First-principles data

## tetragonal Ga4La3Cl (#140)
r²SCAN results
phonon cutoff energy: 33 meV

## rhombohedral Mo2Nb3Ta2 (#166)
PBEsol + SOC results
phonon cutoff energy: 29 meV

## tetragonal Nb3Ge2 (#127)
r²SCAN results
phonon cutoff energy: 37 meV

## orthorhombic Nb2ZrC2 (#71)
r²SCAN results
phonon cutoff energy: 82 meV

## A15 Nb3Sb
PBEsol + SOC results
phonon cutoff energy: 32 meV

## monoclinic Mo2Ho2C3 (#12)
r²SCAN results
phonon cutoff energy: 93 meV

## InP3 (R-3m)
r²SCAN results
phonon cutoff energy: 55 meV

## cubic NbO (#221)
r²SCAN results
phonon cutoff energy: 78 meV